Computed values

r2SCAN+U predicts that perovskite samarium orthochromite has a bulk modulus of 201 GPa.
DFT (r2SCAN) predicts that Pt5RhV2 (Amm2, orthorhombic) has a bulk modulus of 258 GPa.
DFT (r2SCAN) gives AuPtY2 (P21/m, monoclinic) a bulk modulus of 100 GPa.
DFT (r2SCAN) predicts that Co5Zn (P-62m) has a bulk modulus of 198 GPa.
DFT (r2SCAN) predicts that CoFeHf6 (Amm2, orthorhombic) has a bulk modulus of 117 GPa.
DFT (r2SCAN) predicts that SrCu2Ga5 (Immm) has a bulk modulus of 73 GPa.
DFT (r2SCAN) gives Zn4Pd4Sr3 (Immm, orthorhombic) a bulk modulus of 64 GPa.
r2SCAN+U gives CuFe(PO4)2 (R3) a bulk modulus of 133 GPa.
DFT (r2SCAN) predicts that YPt4Al (Cmmm) has a bulk modulus of 186 GPa.
DFT (r2SCAN) predicts that La2Ga5Al (Amm2) has a bulk modulus of 69 GPa.
r2SCAN+rVV10 predicts that Ag2PS5 (Cm) has a bulk modulus of 22 GPa.
DFT (r2SCAN) predicts that RhScSi (Pnma, orthorhombic) has a bulk modulus of 159 GPa.